Q: What does r2SCANh give for Ge2 Si1 (space group P43212) (remark: without LO-TO splitting)?
A: The highest zone-center phonon frequency is 413 cm⁻¹.

Task: estimate the HSE06 result for Zn2SbI (space group I-42d).
Answer: calculated band gap 2.01 eV

Q: What does ensemble Monte Carlo (on r2SCAN's valleys corrected by HSE06) give for As2 Be5 Se4 Si1 (space group P-4m2) (bands: hse06, direction: fastest, kelvin: 300, field: 100, length: 50)?
A: The electron mobility along the field by Monte Carlo is 710 cm²/(V s).

Task: estimate the r2SCAN result for Mg1 Sb2 Sr1 Zn1 (space group P3m1).
Answer: net magnetic moment 0.00 μB per atom